Computed values

When Ca4MgSe5 [R-3m] is calculated with HSE12, the computed band gap is 3.34 eV.
We ran r²SCAN on Lu4SnC2Sb [P-6m2] (on the lattice of Sc4SnC2Sb) and found that its computed band gap is 0.00 eV.